DFT results

Task: estimate the HSE06 result for GaHf2Si3 in R-3m.
Answer: calculated energy gap 0.00 eV

Q: What does optB88-vdW give for Br6Cs2HgSn in R-3 (remark: doubtful: the gap is so narrow that the bands may be inverted)?
A: The effective mass of electrons is 0.20 m_0.

Task: estimate the PBEsol result for ordered In0.5Al0.5P in P3m1 ([0001] axis strained uniaxially by -0.75%).
Answer: V/N 22.7 Å^3/atom

Task: estimate the HSE06+D3 result for B4ClF3Se4 in Amm2.
Answer: D_calc 2.693 g/cm3, ⟨d_NN⟩ 1.593 Å, cell parameter a 7.131 Å, b-axis length 6.344 Å, cell parameter along the c axis 12.31 Å and mean nearest-neighbor distance d_NN(F) 1.314 Å

Q: What does PBEsol give for AlGa3N6Sc2 in Cmmm?
A: The V/N is 9.9 Å^3/atom.

Task: estimate the PBEsol+D3(BJ) result for BeGe2MgP4 in I-4 (-1% (110) biaxial strain).
Answer: calculated smallest valence-to-conduction band gap at the same k-point 1.159 eV

Task: estimate the r2SCAN result for NiPt3Sb4Sc4 in P-43m.
Answer: D_calc 8.724 g/cm3, ⟨d_NN⟩ 2.689 Å, cell parameter a 6.295 Å, average bond length from Pt to its 8 closest atoms 2.743 Å and average bond length from Ni to its 8 closest atoms 2.675 Å

Q: What does BEEF-vdW give for ordered Rb0.8K0.2H in R-3m (under biaxial strain of -3% in the (0001) plane, other dimensions fixed)?
A: The calculated energy gap is 3.16 eV.